Calculated properties

- RuIr₃ (space group P4/mmm), neutral iridium-site vacancy (V_Ir) (next to 12 Ir), 32-atom cell, Ir-rich: SG4 formation enthalpy 2.06 eV
- Sc₄Ni₆Sn₃Ge (space group Pm): BEEF-vdW formation energy per atom -0.58 eV per atom
- Pb₃Se₂Te (space group P3̄m1): HSE12s calculated minimum direct band gap 0.844 eV
- YCo₂In (space group Pmma), (001) face, 14.1 Å film: PBEsol D(E) averaged from about 0.2 eV below to about 0.2 eV above E_F 1.320 states/eV per atom, spin polarization near the Fermi level -49.26 %, maximum spin magnetic moment on a single atom 1.304 Bohr magnetons
- RhPt₃ (space group I4/mmm): PBEsol formation energy per atom -0.01 eV per atom
- TaCoNiSi₃ (space group R3m), gold incorporated on the cobalt sublattice (Au_Co), 1 in 4: r²SCAN+rVV10 substitution energy E_sub 2.58 eV
- Sr₂In₃Bi₂ (space group C2/m), (110) face, 9.5 Å film: r2SCAN (remark: doubtful: it includes the strain energy of another functional's geometry) γ_surf 0.35 J m-2
- Rb₂LiCoCl₆ (space group P3̄m1), neutral hydrogen interstitial (Hᵢ), 30-atom cell: HSE06 (remark: doubtful) calculated width of the largest electronic gap close to E_F 1.174 eV
- MgHg4Te5 (space group R3m), (010) surface, 4.6 Å film: AM05 (remark: doubtful: it includes the strain energy of another functional's geometry) γ_surf 0.18 J m-2
- RbInPo (space group Cmcm), (001) surface, 8.3 Å film: r2SCAN valence band maximum below the vacuum level 3.63 eV
- InGaSb2 (space group P3m1), Pb substituting for In, 1 in 9: r²SCAN+rVV10 calculated energy gap between occupied and unoccupied states 0.000 eV
- Ag₃PTe₄ (space group Pmn2₁): HSE06 calculated energy gap between occupied and unoccupied states 0.752 eV
- Sc₆SnGeS₄ (space group C2/m): HSE06 calculated band gap E_g 0.00 eV
- AgHg₂GaS₄ (space group I4̄2m): r2SCAN crystallographic density D_x 6.174 g cm⁻³, average distance from each atom to its closest neighbor 2.393 Å, a-axis lattice constant 5.842 Å, cell parameter along the c axis 11.14 Å, average distance between S and its 4 nearest neighbours 2.497 Å
- Zn₂CdS₃ (space group Cmc2₁), (110) face, 5.8 Å film: LDA conduction band minimum below the vacuum level 3.95 eV
- GaAl₅P₅As (space group Pm), neutral aluminum self-interstitial (Alᵢ), 24-atom cell: r2SCAN calculated energy gap between occupied and unoccupied states 0.000 eV
- hexagonal VB₂, hafnium incorporated on the vanadium sublattice (Hf_V), 1 in 8: PBEsol substitution energy E_sub 0.01 eV
- LaSbO₄ (space group C2/c): HSE06+BSE optical reflectance for 589 nm light 11.32 %, n at 589 nm 2.014
- AuCu2Zn (space group Pmm2), In substituting for Zn, 1 in 8: r²SCAN+SOC (remark: doubtful: it includes the strain energy of another functional's geometry) substitution energy E_sub 0.47 eV
- YZn₂Ga (space group P6₃/mmc): r²SCAN+D3(BJ)-ATM D(E) averaged from about 0.2 eV below to about 0.2 eV above E_F 0.159 states/eV per atom
- K₂HfTaO₆ (space group Fm3̄m), neutral potassium-site vacancy (V_K), 40-atom cell: r2SCAN D(E) averaged from about 0.4 eV below to about 0.4 eV above E_F 0.564 states/eV per atom
- Al₃B₃N₃SbP₂ (space group P31m): PBEsol formation energy per atom -0.60 eV per atom
- AgBiW₂O₈ (space group C2/m): CAM-B3LYP calculated width of the largest electronic gap close to E_F 6.737 eV, calculated energy gap between occupied and unoccupied states 6.737 eV
- ZrTi₂In₅ (space group I4/mmm), neutral titanium-site vacancy (V_Ti), 32-atom cell: PBEsol D(E) averaged from about 0.4 eV below to about 0.4 eV above E_F 0.581 states/eV per atom